DFT-LDA predicts that Mg<sub>3</sub>BeC<sub>8</sub> (magnesium beryllium carbide) (space group Immm, orthorhombic) has a CBM effective mass of 0.42 mₑ.

DFT-LDA gives Y<sub>2</sub>H<sub>2</sub>ClI<sub>3</sub> (space group P3m1, trigonal) a CBM effective mass of 0.83 mₑ.

r²SCAN predicts that Cu2CrAlO4 (space group C2/m) has a CBM effective mass of 0.89 mₑ.

rVV10 gives CdAsSe<sub>3</sub> (space group R-3, rhombohedral) a CBM effective mass of 0.12 mₑ.

SCAN gives Cd<sub>2</sub>Zn<sub>2</sub>STe<sub>3</sub> (space group P3m1, trigonal) a CBM effective mass of 0.11 mₑ.

PBEsol+U predicts that ordered Hg<sub>0.5</sub>Zn<sub>0.5</sub>S (space group Cm, monoclinic) has a CBM effective mass of 0.09 mₑ.

r²SCAN predicts that KGaTe<sub>2</sub> (potassium gallium telluride) (space group I4/mcm, tetragonal) has a CBM effective mass of 0.29 mₑ.

HISS gives CaInSiH (space group P3m1, trigonal) a CBM effective mass of 0.26 mₑ.

rev-vdW-DF2 predicts that Mg<sub>2</sub>SCl<sub>2</sub> (space group P-3m1, trigonal) has a CBM effective mass of 0.49 mₑ.

r2SCAN+D3(BJ)-ATM+SOC predicts that BeCdZn<sub>2</sub>Se<sub>4</sub> (beryllium cadmium zinc selenide) (space group R3m, rhombohedral) has a CBM effective mass of 0.15 mₑ.

rMS-RPBEl predicts that RbKHgTe (rubidium potassium mercury telluride) (space group F-43m, cubic) has a CBM effective mass of 0.41 mₑ.

optB88-vdW gives Sn<sub>5</sub>GeS<sub>2</sub>Se<sub>2</sub>Te<sub>2</sub> (space group Cm, monoclinic) (remark: doubtful: the gap is so narrow that the bands may be inverted) a CBM effective mass of 0.12 mₑ.

DFT-LDA gives ordered AlAs<sub>0.8</sub>Sb<sub>0.2</sub> (space group Imm2, orthorhombic) a CBM effective mass of 0.32 mₑ.

LAK gives ordered In<sub>0.8</sub>Al<sub>0.2</sub>As (space group I-4m2, tetragonal) a CBM effective mass of 0.06 mₑ.

GGA-PBEsol gives MgLa<sub>2</sub>SiO<sub>6</sub> (space group R-3, rhombohedral) a CBM effective mass of 1.01 mₑ.

r2SCAN+D4 predicts that Cs2SiAsP (space group Ima2) has a CBM effective mass of 0.57 mₑ.